Simulation summary

The (12-30) surface of Sr3Ca3RhPd2 (P-6) was studied in r2SCAN meta-GGA, where its surface formation energy equals 0.6 J/m2. Within r2SCAN meta-GGA, Sc2Zr7N10 (Cmcm, orthorhombic) is found to have an E_form of -2.0 eV per atom. Within r2SCAN meta-GGA, the (10-10) facet of Ba3Pt7Ag8 (P-62m, hexagonal) is found to have a surface formation energy of 1.1 J/m2. Sc2InN (P6_3/mmc, hexagonal) was studied in r2SCAN meta-GGA, where its compression modulus equals 108 GPa. Within r2SCAN meta-GGA, YNi2 (P6/mmm, hexagonal) is found to have a shear modulus of 41 GPa and a Young's modulus of 110 GPa. uranyl sulfate (C2/c, monoclinic) was studied in r2SCAN+rVV10, where its calculated smallest direct gap equals 2.74 eV. Within r2SCAN meta-GGA, Va_Ag^0 in TlAgMgCdSe4 (P-42c, tetragonal) is found to have a M_tot(with vacancy) − M_tot(pristine) of 0.00 μ_B. ordered In0.5Ga0.5F2 (Pnma, orthorhombic) was studied in r2SCANh, where its calculated smallest direct gap equals 2.87 eV, its mass density equals 5.01 g/cc and its decomposition energy (negative if stable) equals 3 meV/atom. In2GaO4(OH) (Pmn2_1, orthorhombic) was studied in r2SCAN meta-GGA, where its shear modulus equals 49 GPa and its Young's modulus equals 132 GPa. Cr2Ta2O11 (R-3m, rhombohedral) was studied in r2SCAN+rVV10, where its shear modulus equals 39 GPa and its Young's modulus equals 93 GPa. Within r2SCAN meta-GGA, Ba6Hf4O13 (P4/mmm, tetragonal) is found to have an E_form of -3.4 eV per atom. Within r2SCAN meta-GGA, Al3TaO7 (P-1, triclinic) is found to have an atomic volume of 10 Å^3/atom. Within r2SCAN+rVV10, Lu2BiO2 (Amm2) is found to have an atomic volume of 20 Å^3/atom. Ag7BeCdIn23As16Se16 (P-42m) was studied in HSEsol, where its atomic volume equals 27 Å^3/atom. The (001) facet of Nb2VC3 (P4/nmm, tetragonal) was studied in r2SCAN meta-GGA (remark: on the second side of (001), O next to Nb, H to C and Nb), where its energy barrier for H2O dissociation from the molecularly adsorbed state (r²SCAN) equals 0.73 eV and its r2SCAN transition-state energy for H2O dissociation equals -0.04 eV. Within r2SCAN meta-GGA, KIn2VN4 (P3_121, trigonal) is found to have a compression modulus of 120 GPa. The (110) surface of Al2O2(CN2) (Cmc21) was studied in r2SCAN+rVV10, where its ionization energy equals 7.1 eV. Within r2SCAN meta-GGA, RaHfN2 (Pbca, orthorhombic) is found to have a calculated Eg of 2.2 eV. The (110) facet of magnesium pyroarsenate (P2_1/c, monoclinic) was studied in r2SCAN meta-GGA, where its ionization energy equals 7.9 eV. Within r2SCAN meta-GGA, SiB3O6 (Pa-3, cubic) is found to have a compression modulus of 4 GPa. Sr6Mg2Sb2Te5 (R-3m, rhombohedral) was studied in r2SCAN+rVV10, where its compression modulus equals 38 GPa. Zr2B3Bi (P-3m1, trigonal) was studied in r2SCAN+rVV10, where its atomic volume equals 15 Å^3/atom. Within DD-RSH-CAM with spin-orbit coupling, CaSbBO5 (C2/c, monoclinic) is found to have a calculated bandgap difference (lowest direct − fundamental, DD-RSH-CAM) of 0.00 eV. Within r2SCAN meta-GGA, spinel CdSc2Se4 is found to have an atomic volume of 26 Å^3/atom.